DFT results

When the (001) surface of Ga(OH)2F in P21/c is calculated with HSE06, as a correction to r2SCAN+rVV10, the ionisation energy by HSE06 is 8.12 eV and the electron affinity by HSE06 is 1.98 eV.
We ran HSE06, as a correction to r2SCAN+rVV10 on the (0001) surface plane of PbCd₇Cl₁₂F₆ in P312 and found that its ionisation energy by HSE06 is 8.96 eV and its electron affinity by HSE06 at the most stable face is 5.82 eV.
We ran HSE06, as a correction to r2SCAN+rVV10 on the (0001) surface plane of Li₂HfCl₆ in P3̄1m and found that its ionisation energy by HSE06 is 9.09 eV.
We ran HSE06, as a correction to r2SCAN+rVV10 on the (010) surface plane of Mg₄CdTe₅ in Cm (against: water) and found that its ionisation energy by HSE06 is 6.20 eV and its electron affinity by HSE06 is 3.13 eV.
We ran HSE06, as a correction to r2SCAN+rVV10 on the (100) surface plane of Hg₃ZnF₄ in P2₁/c and found that its ionisation energy by HSE06 is 6.67 eV and its electron affinity by HSE06 is 5.04 eV.
We ran HSE06, as a correction to r2SCAN+rVV10 on the (010) surface of TcBTeO8 in C2221 and found that its ionisation energy by HSE06 is 6.97 eV and its electron affinity by HSE06 at the most stable face is 5.82 eV.
When the (211) surface plane of Y₂Zr₂O₇ in Fd3̄m (against: GaAs) is calculated with HSE06, as a correction to r2SCAN (remark: a learned potential puts a cut that couldn't be used 0.30 J/m² lower), the ionisation energy by HSE06 is 5.82 eV and the electron affinity by HSE06 is 1.40 eV.
When the (101) surface plane of NaLiGa₂Te₄ in I4̄ (against: water) is calculated with HSE06, as a correction to r2SCAN+rVV10 (remark: from the mean of two faces 0.6 eV apart), the ionisation energy by HSE06 is 5.71 eV and the electron affinity by HSE06 is 3.25 eV.
We ran HSE06, as a correction to r2SCAN+rVV10 on the (010) surface of GeSi17C18 in Pm and found that its ionisation energy by HSE06 is 6.28 eV and its electron affinity by HSE06 is 3.17 eV.
When the (100) surface plane of Hg₂(OH)F₃·H₂O in P2₁/m is calculated with HSE06, as a correction to r2SCAN+rVV10 (remark: from the mean of two faces 0.3 eV apart; about 0.5 eV more on a face of like energy; the crystal distorts in a learned potential), the ionisation energy by HSE06 is 8.25 eV and the electron affinity by HSE06 at the most stable face is 4.88 eV.
When the (001) surface plane of LiTlBa₂Mg₄W₂O₈(PO₄)₄ in C2 (against: GaN) is calculated with HSE06, as a correction to r2SCAN+rVV10, the ionisation energy by HSE06 is 10.55 eV and the electron affinity by HSE06 is 6.51 eV.
When the (010) surface of CsRbSe2 in Pmc21 is calculated with HSE06, as a correction to r2SCAN+rVV10, the ionisation energy by HSE06 is 2.90 eV and the electron affinity by HSE06 is 0.70 eV.
When the (010) surface plane of Li₃InSiSe₅ in Pna2₁ (against: water) is calculated with HSE06, as a correction to r2SCAN+rVV10 (remark: from the mean of two faces 0.3 eV apart), the ionisation energy by HSE06 is 6.77 eV and the electron affinity by HSE06 is 3.69 eV.
We ran HSE06, as a correction to r2SCAN+rVV10 on the (001) surface plane of SnO in P4/ncc and found that its ionisation energy by HSE06 is 4.43 eV and its electron affinity by HSE06 at the most stable face is 2.98 eV. When SnO (P4/nmm) is measured, the ionisation energy is 4.65 eV (film, p-type, measured in air, photoelectron spectroscopy in air) and the electron affinity is 3.8 eV (printed film about 4 nm thick, UPS).
We ran HSE06, as a correction to r2SCAN+rVV10 on the (001) surface of AgIn3As2S2 in P-4m2 and found that its ionisation energy by HSE06 is 5.70 eV and its electron affinity by HSE06 at the most stable face is 4.91 eV.
When the (0001) surface plane of Cr₂HfO₈ in P3̄m1 is calculated with HSE06, as a correction to r2SCAN+rVV10, the ionisation energy by HSE06 is 9.55 eV and the electron affinity by HSE06 is 6.15 eV.
We ran HSE06, as a correction to r2SCAN+rVV10 on the (001) surface plane of Mg₃Si₄O₁₀(O₂) in P1̄ and found that its ionisation energy by HSE06 is 8.82 eV and its electron affinity by HSE06 at the most stable face is 3.18 eV.
When the (001) surface of NbReO6 in P-1 is calculated with HSE06, as a correction to r2SCAN+rVV10, the ionisation energy by HSE06 is 9.64 eV and the electron affinity by HSE06 at the most stable face is 7.70 eV.
We ran HSE06, as a correction to r2SCAN+rVV10 on the (101̄0) surface plane of KNiP₃O₉ in R3 and found that its ionisation energy by HSE06 is 9.59 eV.
When the (100) surface plane of Zn₃WO₆ in C2/c is calculated with HSE06, as a correction to r2SCAN+rVV10 (remark: about 0.4 eV more on a face of like energy), the ionisation energy by HSE06 is 7.27 eV and the electron affinity by HSE06 at the most stable face is 3.19 eV.
We ran HSE06, as a correction to r2SCAN+rVV10 on the (100) surface plane of Cu₂SiS₃ in Cmc2₁ and found that its ionisation energy by HSE06 is 5.69 eV and its electron affinity by HSE06 at the most stable face is 3.30 eV.
When the (001) surface plane of GaTi₂VO₈ in Cmce is calculated with HSE06, as a correction to r2SCAN+rVV10, the ionisation energy by HSE06 is 8.36 eV.
When the (100) surface plane of RaTe in Fm3̄m (against: water) is calculated with HSE06, as a correction to r2SCAN+rVV10, the ionisation energy by HSE06 is 4.76 eV and the electron affinity by HSE06 is 2.21 eV.
We ran HSE06, as a correction to r2SCAN+rVV10 on the (100) surface plane of RbNaLiAlAs₂ in Pbcm and found that its ionisation energy by HSE06 is 1.67 eV and its electron affinity by HSE06 at the most stable face is -0.68 eV.
When the (0001) surface plane of TlDySe₂ in R3̄m is calculated with HSE06, as a correction to r2SCAN+rVV10 (remark: 4f levels left out), the ionisation energy by HSE06 is 3.72 eV and the electron affinity by HSE06 at the most stable face is 2.18 eV.
When the (110) surface plane of Mg₃CdTe₄ in I4̄2m (atoms: as cut, against: water) is calculated with HSE06, as a correction to r2SCAN+rVV10, the ionisation energy by HSE06 is 5.43 eV and the electron affinity by HSE06 is 2.42 eV.
When the (010) surface of AgC4N3 in Ima2 is calculated with HSE06, as a correction to r2SCAN+rVV10, the ionisation energy by HSE06 is 6.68 eV and the electron affinity by HSE06 is 2.01 eV.
We ran HSE06, as a correction to r2SCAN+rVV10 on the (100) surface of Ta2MoO8 in Cmcm (remark: a learned potential puts a cut that couldn't be used 0.07 J/m² lower; the crystal distorts in a learned potential) and found that its ionisation energy by HSE06 is 8.03 eV and its electron affinity by HSE06 at the most stable face is 5.53 eV.
We ran HSE06, as a correction to r2SCAN on the (011) surface plane of Li₆Ba₈Mg₂NF₂₃ in Imm2 (remark: from the mean of two faces 0.5 eV apart) and found that its ionisation energy by HSE06 is 3.00 eV and its electron affinity by HSE06 is -0.42 eV.
We ran HSE06, as a correction to r2SCAN+rVV10 on the (010) surface plane of Ga₁₁N₁₁HF in Pmn2₁ and found that its ionisation energy by HSE06 is 8.60 eV and its electron affinity by HSE06 at the most stable face is 5.13 eV.
We ran HSE06, as a correction to r2SCAN+rVV10 on the (010) surface plane of Cs₆Sb₂Se₇ in P1̄ and found that its ionisation energy by HSE06 is 3.33 eV and its electron affinity by HSE06 at the most stable face is 1.27 eV.
We ran HSE06, as a correction to r2SCAN+U+rVV10 on the (0001) surface plane of O3-NiO₂ and found that its ionisation energy by HSE06 is 9.46 eV and its electron affinity by HSE06 at the most stable face is 6.90 eV.